DFT results

[PBEsol] rutile titania(110), 13.0 Å thick layer: electron affinity (EA) = 5.37 eV; vs experiment: TiO2 (rutile, P42/mnm): electron affinity = 3.9 eV (approximate)
[PBEsol+D3(BJ)] CdZnSSe (R3m), (11-20) surface, 8.2 Å film: electron affinity (EA) = 4.25 eV
[PBE+D3] 10H-PbI2 (P3m1), sheet, 3 layers: electron affinity (EA) = 3.93 eV
[r²SCAN] ordered Ga0.2Al0.8Sb(11-20) (R3m, #160), 8.7 Å thick layer: electron affinity (EA) = 4.05 eV
[PBEsol] scotlandite (lead(II) sulfite), (010) facet, 10.6 Å thick layer: electron affinity (EA) = 3.07 eV
[HSE06] zinc diiodide (ZnI2), Se_I defect in a sheet, 1 out of 24: electron affinity (EA) = 5.09 eV
[PBE] germanium diselenide (GeSe2) (I-42d, #122), (110) facet, 6.4 Å thick layer: electron affinity (EA) = 4.42 eV
[r²SCAN] CFKO3Sr(11-20) (P-6m2, #187), 5.2 Å thick layer: electron affinity (EA) = 1.27 eV
[LDA] ordered In0.2Ga0.4Al0.4P(100) (Imm2, #44), 3.9 Å thick layer: electron affinity (EA) = 4.02 eV
[RPBE] ordered Mg0.75Zn0.25S(110) (P4/mmm, #123), 10.2 Å thick layer: electron affinity (EA) = 3.20 eV
[LDA] Ge2Sb2Se5(010) (Cm, #8), 8.4 Å thick layer: electron affinity (EA) = 4.73 eV
[r²SCAN] GaInTe5(100) (I-4, #82), 11.9 Å thick layer: electron affinity (EA) = 4.36 eV
[PBEsol] lead(II) selenide (PbSe), (001)-oriented slab, around 9 angstroms thick, outermost lead swapped out for germanium: electron affinity (EA) = 4.69 eV
[rev-vdW-DF2] PtS2Se2Sn (C2/m, #12), 2D sheet, layer count 1: electron affinity (EA) = 4.93 eV
[PBEsol] cubic boron arsenide(110) (F-43m, #216), 16.9 Å thick layer: electron affinity (EA) = 4.87 eV
[PBEsol] Al2InN3, (11-20)-oriented slab, film thickness ~10 Å, plane indexed on the ordered lattice: electron affinity (EA) = 4.18 eV
[r²SCAN] schiavinatoite (BNbO4), (110) facet, 8.7 Å thick layer: electron affinity (EA) = 5.00 eV
[TPSS] brucite H2MgO2, 2D sheet, thickness of 4 layers: electron affinity (EA) = 0.83 eV
[PBEsol+D3] zinc-blende BiTl(110), 4.8 Å thick layer: electron affinity (EA) = 3.67 eV
[PBE] magnesium silicon nitride (MgSiN2) (P3m1, #156), (11-20) facet, 6.2 Å thick layer: electron affinity (EA) = 3.13 eV
[PBEsol] ordered Sn0.5Si0.5O2(010) (Pc, #7), 5.3 Å thick layer: electron affinity (EA) = 5.58 eV
[PBE+D4] AgCuAl2O4 (P-6m2), (11-20) surface, 5.8 Å film: electron affinity (EA) = 3.67 eV
[PBEsol] C2SiZr(11-20) (P6_3mc, #186), 6.6 Å thick layer: electron affinity (EA) = 2.86 eV
[AM05] ordered CdS0.5Se0.5(11-20) (P3m1, #156), 6.3 Å thick layer: electron affinity (EA) = 3.86 eV
[PBEsol] Mg2O8Ti3(100) (C2/m, #12), 14.6 Å thick layer: electron affinity (EA) = 3.27 eV
[r²SCAN] InAlSb2 (P3m1), (11-20) surface, 6.7 Å film: electron affinity (EA) = 4.43 eV
[PBE+rVV10L] 3R-MoS2 (R3m), sheet, 3 layers (remark: doubtful): electron affinity (EA) = 4.32 eV; vs experiment: MoS2 (P63/mmc): electron affinity = 4 eV
[r2SCAN+D3(BJ)] aluminum nitride (AlN) (F-43m, #216), (110) facet, 6.2 Å thick layer: electron affinity (EA) = 2.90 eV; vs experiment: AlN (phase not stated): electron affinity = 1.9 eV (clean surface, approximate)
[PBE+D4] δ-gallium(II) selenide, 2D sheet, layer count 1: electron affinity (EA) = 3.82 eV; vs experiment: GaSe (phase not stated): electron affinity = 3.35 eV
[PBE] titanium orthosilicate (TiSiO4) (Cmmm, #65), (100) facet, 6.3 Å thick layer: electron affinity (EA) = 4.66 eV
[PBEsol] GeS6SrTe(11-20) (P312, #149), 6.3 Å thick layer (remark: doubtful: the cells may differ in a second way, such as a distortion that only some of them made, so their differences needn't come from the stated change): electron affinity (EA) = 4.62 eV
[PBEsol] MgI2, neutral Mg-on-I antisite in a sheet, 36-atom cell: electron affinity (EA) = 3.09 eV